Compound  Method  Remark  Result
orthorhombic TiSi(110)/orthorhombic Ag2BaSnSe4(001) stack  r2SCAN+rVV10  this method failed a lab check: work of separation  separation work 1.28 J m-2
fcc Pd(100)/olivine-type Ca2GeO4(010) stack  r2SCAN+rVV10  -  shortest interatomic distance across the interface 2.16 angstrom; interface dipole barrier 1.94 eV